Computed values

compound, case, functional, remark, partial charge of the attacked magnesium from Bader analysis [e], q_Bader(leaving O) [e], partial charge (Bader) on the molecule's Cl [e], Bader charge q(H) of the transferred atom [e]
amorphous MgSiO3, "reaction Mg-O + HCl → Mg-Cl + H-O of one molecule with one Mg-O bond, at one 2.1 Å bond picked as typical, with the attacked Mg bonded to 5 O, and the leaving O to 1 Si and 3 Mg at angles of 89°, 94° and 141° to the bond, in the product", r2SCAN+rVV10, a learned potential made the glass; other bonds change too; the molecule falls apart with no barrier, 1.68, -1.52, -0.83, 0.68